Calculated properties

When CdC₆O₄Cl₂·3H₂O in No. 15 is calculated with HSE06+SOC, the intrinsic σ/τ along the most conductive axis at 900 K is 2e-05 ×10¹⁸ per Ω m s, the σ2/τ (undoped, 900 K) is 1.1e-05 ×10¹⁸ per Ω m s and the σ3/τ (undoped, 900 K) is 8.6e-06 ×10¹⁸ per Ω m s. When beta-InSe in P63/mmc is calculated with HSE06+SOC, the intrinsic electrical conductivity in the c direction divided by the relaxation time at 600 K is 5.2e-05 ×10¹⁸ per Ω m s and the intrinsic electrical conductivity in the c direction divided by the relaxation time at 900 K is 0.0040 ×10¹⁸ per Ω m s. When ZrS₃ in No. 63 is calculated with r²SCAN+SOC (remark: The undoped crystal's own electrons and holes change the coefficient by 10 μV/K or more up to 10¹⁸ per cm³ at 900 K, and the second set's often at heavier doping and lower temperature too. Those values hang on the gap, and on giving electrons and holes the same relaxation time. r2SCAN usually makes a gap too narrow. HSE06 gives these bands a gap of 1.82 eV), the intrinsic a-axis conductivity per unit relaxation time (σa/τ) at T = 600 K is 2.1e-05 ×10¹⁸ per Ω m s, the undoped conductivity σ along lattice vector b divided by scattering time τ at 600 K is 4.5e-06 ×10¹⁸ per Ω m s and the intrinsic electrical conductivity in the c direction divided by the relaxation time at 600 K is 7.5e-05 ×10¹⁸ per Ω m s. We ran HSE06+SOC on Ba₆Hf₅S₁₆ in No. 139 and found that its intrinsic a-axis conductivity per unit relaxation time (σa/τ) at T = 600 K is 4e-05 ×10¹⁸ per Ω m s.